Calculated properties

[HISS] V3B2 in P4/mbm: electronic DOS in a window of about ±0.4 eV centered on the Fermi energy = 0.226 states/eV per atom
[hybrid DFT (HSE06)] CuGeF6 in P-1, neutral Cu-on-Ge antisite, 32-atom cell (remark: doubtful): theoretical maximum gap around the Fermi energy = 2.150 eV